DFT (r2SCAN) gives Al2ZnIr2NiZr3 (#38) a theoretical VBM–CBM gap of 0.0 eV. DFT (r2SCAN) gives Al8Mn4Er (#139) (remark: 4f levels left out) a theoretical VBM–CBM gap of 0.0 eV. hybrid DFT (HSE06) gives C9H13NOS2 (#11) a theoretical VBM–CBM gap of 3.8 eV. hybrid DFT (HSE06) gives Cs3Ge2S4 (C2/c) a theoretical VBM–CBM gap of 0.0 eV. hybrid DFT (HSE06) predicts that ZrBiAgS4 (#74) has a theoretical VBM–CBM gap of 1.4 eV. DFT (r2SCAN) gives In2Ni2Mg3 (#166) a theoretical VBM–CBM gap of 0.0 eV. hybrid DFT (HSE06) gives Pd6BP (P-31c) a theoretical VBM–CBM gap of 0.0 eV. hybrid DFT (HSE06) predicts that K2InBiO (P21/m) has a theoretical VBM–CBM gap of 0.8 eV. hybrid DFT (HSE06) gives Mg2SiO4 (Fd-3m) a theoretical VBM–CBM gap of 7.0 eV. In the lab, Mg2SiO4 (forsterite, Pnma) shows a band gap of 8.7 eV (300 K, normal-incidence specular reflectance). DFT (r2SCAN) gives Rh3Al4 (R-3m) a theoretical VBM–CBM gap of 0.0 eV. hybrid DFT (HSE06) gives Pu2MgRb2S6 (#12) a theoretical VBM–CBM gap of 1.8 eV. DFT (r2SCAN) predicts that Mo6V (#166) has a theoretical VBM–CBM gap of 0.0 eV. hybrid DFT (HSE06) gives Mn2NaH2Si3BO11 (#2) a theoretical VBM–CBM gap of 4.5 eV. hybrid DFT (HSE06) gives RhFeCuS4 (#91) a theoretical VBM–CBM gap of 0.2 eV. DFT (r2SCAN) predicts that AlCuSm (#189) (remark: 4f levels left out) has a theoretical VBM–CBM gap of 0.0 eV. hybrid DFT (HSE06) predicts that Fe4Mn2Ge2C (#69) has a theoretical VBM–CBM gap of 0.0 eV. hybrid DFT (HSE06) gives SnFe2MgO6 (#146) a theoretical VBM–CBM gap of 3.8 eV. GW (G0W0@r²SCAN) gives ZnMgSe2 (#115) a theoretical VBM–CBM gap of 3.6 eV. r²SCAN+rVV10 predicts that Sr2GeSb2 (P21/c) has a theoretical VBM–CBM gap of 0.5 eV. hybrid DFT (HSE06) gives Ba2As3 (#14) a theoretical VBM–CBM gap of 1.2 eV. hybrid DFT (HSE06) predicts that AuGeSi (#25) has a theoretical VBM–CBM gap of 0.0 eV. DFT (r2SCAN) predicts that Sn2Al3FeZr3 (#189) has a theoretical VBM–CBM gap of 0.0 eV. hybrid DFT (HSE06) gives Cd3PbCl8 (#166) a theoretical VBM–CBM gap of 4.0 eV. DFT (r2SCAN) gives InZn3Au12 (#123) a theoretical VBM–CBM gap of 0.0 eV. hybrid DFT (HSE06) predicts that BiAgTl2F6 (#12) has a theoretical VBM–CBM gap of 3.7 eV. GW (G0W0@r²SCAN) gives Zr3SiO8 (#121) a theoretical VBM–CBM gap of 6.2 eV. GW (G0W0@r²SCAN) predicts that CaTiGeO5 (C2/c) has a theoretical VBM–CBM gap of 5.0 eV. DFT (r2SCAN) predicts that Y3CuAl3Si2 (P-62m) has a theoretical VBM–CBM gap of 0.0 eV. DFT (r2SCAN) gives NiMnAs (#62) a theoretical VBM–CBM gap of 0.0 eV. DFT (r2SCAN) predicts that PtCo2Zr (#123) has a theoretical VBM–CBM gap of 0.0 eV. r²SCAN+rVV10 gives Na3Fr2Br5 (#12) a theoretical VBM–CBM gap of 4.3 eV. hybrid DFT (HSE06) predicts that SnSrBr4 (#12) has a theoretical VBM–CBM gap of 3.2 eV.